Simulation summary

Crystal; Space group; Case; Method; Remark; Φ [eV]
RhSi; Pnma; unsupported Ø 0.47 nm nanowire with [010] axial orientation, made, wire stoichiometry Rh2Si2, 4 atoms in the 1D unit cell; PBEsol on rescaled r2SCAN geometries; this method missed its lab check on elements' work functions; 3.74
Al2Cu; I4/mcm; freestanding 1.1 nm (100) film, 11-layer slab, Al-terminated on both sides, outermost Al–Al interlayer spacing 1.09 Å before relaxation; r2SCAN meta-GGA; this method missed its lab check on elements' work functions; 4.51